First-principles data

Q: What does band alignment (HSE06, as a correction to r2SCAN) give for the (11$\bar{2}$0) face of Ca$_3$WO$_6$ (R3) (against: GaN) (remark: a learned potential puts a cut that couldn't be used 0.31 J/m² lower)?
A: The HSE06 conduction band offset relative to GaN is 0.89 eV, the HSE06 valence band offset (hole barrier) from GaN is 1.01 eV and the minimum carrier injection barrier from GaN at the lowest-energy surface in HSE06 is 0.89 eV.

Task: estimate the band alignment (HSE06, as a correction to r2SCAN) result for the (010) face of double perovskite Ca$_2$MgWO$_6$ (against: GaN) (remark: about 1.7 eV more on a face of like energy).
Answer: HSE06 conduction band offset relative to GaN 0.07 eV